Simulation summary

Y2CoRhGa in No. 44 | r²SCAN | elastic constant C44 21.9 GPa | elastic constant C55 46.5 GPa | elastic constant C66 42.0 GPa
Mg2Pd3As2 in No. 12 | r²SCAN | imaginary part of the interband dielectric function at 3 eV 11 | imaginary part of the interband dielectric function at 5 eV 6.7
Mg5RhCu4 in No. 123 | r²SCAN | ⟨q_Bader⟩(Mg) 1.56 e | ⟨q_Bader⟩(Rh) -1.90 e | ⟨q_Bader⟩(Cu) -1.47 e
ordered Zr0.5Ti0.5Sb in No. 4 | r²SCAN | Re εr at 633 nm wavelength 5.8 | imaginary part of the dielectric constant at a wavelength of 633 nm 19
TlPuBr4 in No. 12 | r2SCAN+rVV10 | Vzz(Tl) 8.26 ×10²¹ V/m² | Tl-site field-gradient asymmetry parameter 0.72
trisodium hexachlororhodate (Na3RhCl6) in No. 163 | r²SCAN | average QTAIM atomic volume of Na 9.4 Å³ | average QTAIM atomic volume of Rh 13.3 Å³ | average QTAIM atomic volume of Cl 32.3 Å³
Mn3Co4Sb in No. 139 | r²SCAN | N(EF) 0.40 per eV per atom
Tb3Mn3Ga2Si in No. 189 | r²SCAN | size of the Ga NMR quadrupolar coupling CQ 12.8 MHz | maximum gallium nuclear quadrupole resonance (NQR) frequency 7.24 MHz | Vzz(Si) -0.70 ×10²¹ V/m² | Si-site field-gradient asymmetry parameter 0.42
Cs2CeCu3F12 in No. 166 | r²SCAN | heat of formation -2.73 eV/atom
Y4ScSe7 in No. 8 | r2SCAN+rVV10 | volume 24.8 A^3/atom
lanthanum yttrium sulfide (LaYS3) in No. 11 | r2SCAN+rVV10 | ⟨q_Bader⟩(La) 1.93 e | ⟨q_Bader⟩(Y) 2.02 e | ⟨q_Bader⟩(S) -1.32 e
Ba3Bi2O7 in No. 139 | r²SCAN | elastic constant C11 190 GPa | elastic constant C12 53.3 GPa | elastic constant C13 64.7 GPa | elastic constant C33 194 GPa | elastic constant C44 44.5 GPa | elastic constant C66 44.2 GPa
Na5LaMo4O16 in No. 88 | r²SCAN | average QTAIM atomic volume of Na 9.0 Å³ | average QTAIM atomic volume of La 17.5 Å³ | average QTAIM atomic volume of Mo 10.5 Å³ | average QTAIM atomic volume of O 17.3 Å³
Mg2PtAg in No. 225 | r²SCAN | imaginary part of the interband dielectric function at 0.5 eV 32 | imaginary part of the interband dielectric function at 0.75 eV 47 | imaginary part of the interband dielectric function at 1 eV 38 | imaginary part of the interband dielectric function at 1.25 eV 19 | imaginary part of the interband dielectric function at 1.5 eV 9.6 | imaginary part of the interband dielectric function at 2 eV 5.7
Rb4ThPu3Se8 in R-3m | r2SCAN+rVV10 | volume 32.2 A^3/atom
FeTi(PO4)2 in P21/m | r2SCAN+U | b-axis hole mass mh,b 46 m_0
Pd2SnGe in Pmn21 | r²SCAN | average QTAIM atomic volume of Pd 18.1 Å³ | average QTAIM atomic volume of Sn 19.1 Å³ | average QTAIM atomic volume of Ge 15.8 Å³
Ba3PN in No. 26 | r2SCAN+rVV10 | ΔE(VB1–VB2) 0.00 eV
LiMoSb2O8 in No. 65 | r2SCAN+U | E_hull 68 meV per atom | volumetric mass density 5.82 g cm⁻³ | formation energy per atom including spin-orbit coupling -1.791 eV/atom
Hf10Ge7 in P-31m | r²SCAN | theoretical Eg (with SOC) 0.00 eV
Cs2ZnPo2 in No. 72 | r2SCAN+rVV10 | ΔE(VB1–VB2) 0.00 eV
Ba2RhAg in Amm2 | r²SCAN | αs (opaque sample) 48 % | luminous transmittance of a 10 nm thick film 31 % | spectral width of the indefinite-permittivity range 0.00 eV | average imaginary part of the interband relative permittivity (800–2500 nm) 28
C15H17ClN2O in No. 2 | r2SCAN+rVV10 shifted to the HSE06 gap | refractive index extrapolated to infinite wavelength 1.95 | ε∞ 3.79 | 589 nm refractive index 2.11 | birefringence Δn at long wavelengths 0.726 | birefringence at 589 nm 1.003 | photon energy at which the direct absorption coefficient reaches 1 μm⁻¹ 2.36 eV
ZrAuAl in No. 186 | r²SCAN | Zr 4d projected DOS at the Fermi level (states/eV per Zr atom) 0.56 | Au 5d projected DOS at the Fermi level (states/eV per Au atom) 0.082 | Al 3p projected DOS at the Fermi level (states/eV per Al atom) 0.11
RuPtAs6 in No. 12 | r²SCAN | average QTAIM atomic volume of Ru 16.8 Å³ | average QTAIM atomic volume of Pt 20.2 Å³ | average QTAIM atomic volume of As 19.6 Å³
ScB12 in Fm-3m | r²SCAN | free-carrier plasma energy without interband screening 5.24 eV | lowest plasmon energy 1.50 eV | extent of the optically clear region above the plasmon energy 0.00 eV | αs (opaque sample) 53 % | luminous transmittance of a 10 nm thick film 43 % | average imaginary part of the interband relative permittivity (800–2500 nm) 4.4
Ho2RhSi3 in No. 194 | r²SCAN | N(EF) 0.25 per eV per atom
Tl3CrS3 in No. 11 | r2SCAN+rVV10 | magnetization M 0.00 Bohr magnetons per atom [experiment: Tl3CrS3 (phase not stated): saturation moment per atom 0.327 μB (powder, 3 K)]
Li2CeCoF8 in Cmmm | r2SCAN+U | splitting between the top valence band and the next same-spin band 0.34 eV | depth of the opposite-spin valence-band top below the VBM 0.67 eV
YInSe3 in No. 156 | r2SCAN+rVV10 shifted to the HSE06 gap | ordinary-ray index of refraction at a wavelength of 589 nm 2.82 | refractive index for 589 nm light polarised parallel to the c-axis 2.97
La3AuGa3 in No. 12 | r²SCAN | resistivity–mean free path product along the worst axis 62.5 ×10⁻¹⁶ Ω m²
perovskite neodymium orthochromite | r2SCAN+U | Nd 5d PDOS per atom integrated over occupied states 1.2 | mean energy of the filled neodymium 5d states measured from the valence band edge -3.67 eV | Cr 3d PDOS per atom integrated over occupied states 4.1 | mean energy of the filled chromium 3d states measured from the valence band edge -2.31 eV | O 2p PDOS per atom integrated over occupied states 5.0 | mean energy of the filled oxygen 2p states measured from the valence band edge -3.22 eV